Simulation summary

When CuNi9O10 (space group No. 2) is calculated with r2SCAN+U, the bulk-to-shear modulus ratio is 2.20, the longitudinal acoustic velocity is 7.02 km s⁻¹, the vt is 3.73 km s⁻¹, the vm is 4.17 km s⁻¹, the Debye temperature TD is 593 K and the κL,min is 1.8 W/m-K. When AgInGa5 (space group No. 123) is calculated with DFT (r2SCAN) (remark: metallic, and in good metals electrons carry most of the heat), the bulk-to-shear modulus ratio is 8.38, the longitudinal acoustic velocity is 3.03 km s⁻¹, the vt is 0.97 km s⁻¹, the vm is 1.11 km s⁻¹, the Debye temperature TD is 122 K and the κL,min is 0.38 W/m-K.